r2SCAN+rVV10 run on trigonal ordered GaP0.625As0.375 (#156), neutral P_Ga (site 3 of 8), 48-atom host supercell finished: calculated widest gap in the density of states around EF = 0.272 eV, calculated electronic gap between occupied and empty levels = 0.265 eV
r²SCAN run on monoclinic SnGe3S2TeSe (#8) (remark: doubtful: it includes the strain energy of another functional's geometry) finished: formation energy per atom = -0.15 eV per atom